DFT results

| compound | space group | functional | electron band mass [m_0] |
|---|---|---|---|
| tetragonal Li₅PSe | P4/mmm, tetragonal | PBEsol+D3(BJ) | 0.47 |
| tetragonal LaBa₂O₃F | P4/nmm, tetragonal | PBEsol | 0.76 |
| tetragonal Be₄RbAs₃ | P4/mmm, tetragonal | mBJ | 0.41 |
| cubic TaTlSr₂O₆ | Fm3̄m, cubic | LAK | 0.36 |
| tetragonal CuCsC₂ | P4/mmm, tetragonal | PBEsol | 0.44 |
| tetragonal AuCs₃I₂ | I4/mmm, tetragonal | WC | 0.57 |
| orthorhombic AlCsS₂ | Ama2, orthorhombic | PBEsol | 0.38 |
| trigonal lanthanum oxytelluride (La₂O₂Te) | P3̄m1, trigonal | PBEsol | 0.70 |